Calculated properties

- barium sulfate(100) slab (space group Pnma, no. 62), 4.4 Å thick: HSE06 hybrid DFT VBM depth below vacuum 7.8 eV